When interstitial Co in zinc-blende InSb (F-43m) is calculated with r2SCAN+rVV10, the QTAIM charge of the Co atom with the defect in the +1 charge state is 0.21 e.